First-principles data

RhCrAs2 (space group Pmn21, no. 31) was studied in r2SCAN, where its bulk modulus equals 131 GPa. Within r2SCAN, MgBi3Ba4O12 (space group Im-3m, no. 229) is found to have a bulk modulus of 118 GPa. Within r2SCAN, TiS (space group P-6m2) is found to have a bulk modulus of 149 GPa. Within r²SCAN+rVV10, PrAs (space group Fm-3m) is found to have a bulk modulus of 76 GPa. Within r²SCAN+rVV10, C12H14N2O3 (space group P-1, no. 2) is found to have a bulk modulus of 14 GPa. Sn3Pr5 (space group I4/mcm, no. 140) was studied in r2SCAN, where its bulk modulus equals 52 GPa. Within r²SCAN+U, NaMnF3 (space group Pnma) is found to have a bulk modulus of 67 GPa. HfH2S (space group R3m, no. 160) was studied in r2SCAN, where its bulk modulus equals 128 GPa. Ni16Cr6Si7 (space group Fm-3m, no. 225) was studied in r2SCAN, where its bulk modulus equals 187 GPa. Within r²SCAN+rVV10, PtLaSb (space group F-43m, no. 216) is found to have a bulk modulus of 96 GPa. BiRuMg (space group I4/mmm, no. 139) was studied in r2SCAN, where its bulk modulus equals 77 GPa. Ru2LaSb2 (space group P4/nmm, no. 129) was studied in r2SCAN, where its bulk modulus equals 133 GPa. In9Pd2Ba (space group P6/mmm, no. 191) was studied in r2SCAN, where its bulk modulus equals 54 GPa. La2Rh4GaGe3 (space group P-4m2) was studied in r2SCAN, where its bulk modulus equals 138 GPa. Within r2SCAN, IrCo2Ta2 (space group P4/mbm, no. 127) is found to have a bulk modulus of 260 GPa. Within r2SCAN, TlBa2(OH)7 (space group C2/c) is found to have a bulk modulus of 44 GPa. Within r2SCAN, Cu3NiHf2 (space group P4mm, no. 99) is found to have a bulk modulus of 156 GPa. Within r²SCAN+rVV10, Bi3Ba5 (space group P63/mcm, no. 193) is found to have a bulk modulus of 27 GPa. Within r2SCAN, SrY2In2 (space group P4/mbm) is found to have a bulk modulus of 47 GPa. Within r²SCAN+rVV10, VTaTe4 (space group P2/m, no. 10) is found to have a bulk modulus of 30 GPa. Au2LaGe2 (space group P4/nmm, no. 129) was studied in r2SCAN, where its bulk modulus equals 102 GPa. Within r2SCAN, MoO3 (space group P63, no. 173) is found to have a bulk modulus of 78 GPa. Within r2SCAN, Ga4ZnMn5 (space group P4/mmm, no. 123) is found to have a bulk modulus of 92 GPa. Sn3AuBa (space group I4mm, no. 107) was studied in r2SCAN, where its bulk modulus equals 56 GPa. GaZn2Ru (space group P21/m, no. 11) was studied in r2SCAN, where its bulk modulus equals 146 GPa. RuCoSc4 (space group I422, no. 97) was studied in r2SCAN, where its bulk modulus equals 88 GPa. Within r2SCAN, Al4Pt2Mn (space group R-3m, no. 166) is found to have a bulk modulus of 150 GPa. AuCuCa (space group C2/m, no. 12) was studied in r2SCAN, where its bulk modulus equals 72 GPa. Within r2SCAN, RhRuScSi (space group F-43m, no. 216) is found to have a bulk modulus of 213 GPa. Within r2SCAN, MgFeRh2 (space group Fm-3m) is found to have a bulk modulus of 172 GPa. Within r2SCAN, CaBaSi (space group P4/nmm, no. 129) is found to have a bulk modulus of 32 GPa. Within r2SCAN, Al3Y2Si (space group Pmm2, no. 25) is found to have a bulk modulus of 74 GPa.